DFT results

1. BaSrBi4O12 (C2/m), -0.8% biaxial strain in the (001) plane: PET-OMat-S (machine-learned potential) energy difference ΔE with respect to the unstrained lattice 0.673 meV per atom, average in-plane normal stress (+ tensile, − compressive) -0.747 GPa
2. InSbF<sub>6</sub> (C2/m), uniaxial [100] strain of +3%, laterally clamped: PET-MAD-S 1.6 (machine-learned potential) energy difference ΔE with respect to the unstrained lattice 1.592 meV per atom, σ (uniaxial, tension positive) 0.958 GPa
3. ordered In<sub>0.5</sub>Al<sub>3.5</sub>NP<sub>3</sub> (Pmm2), -2.4% strain applied along the [010] axis: PET-OMAD-S (machine-learned potential) energy difference ΔE with respect to the unstrained lattice 4.525 meV per atom, σ (uniaxial, tension positive) -3.350 GPa
4. CaSb<sub>2</sub>RuO<sub>6</sub> (R3), uniaxial [0001] strain of -4.5%, laterally clamped: SevenNet-0 (machine-learned potential) energy difference ΔE with respect to the unstrained lattice 3.709 meV per atom, σ (uniaxial, tension positive) -1.826 GPa